First-principles data

Calculations on the neptunium carbide NpC (R-3m) with DFT (r2SCAN) yield a permittivity at 633 nm (ε1) of 5.4 and a permittivity at 633 nm (ε2) of 17. Calculations on Th2Fe2In intermetallic (Cmmm) with DFT (r2SCAN) yield a sizes of spin moments (with spin-orbit coupling, Fe) of 2.43 μB.